Simulation summary

According to vdW-DF2, MoOCl4 on the bare Ta-terminated θ-TaN(0001) surface (coverage 1.12 per nm², reacted: split into MoCl2 (on Ta), O (on Ta) and 2 × Cl (on Ta), 1 Mo-O and 2 Mo-Cl bonds opened) (remark: the surface is metastable, as it has a lower form) has a shortest bond from adsorbate Mo to surface Ta of 2.54 Å.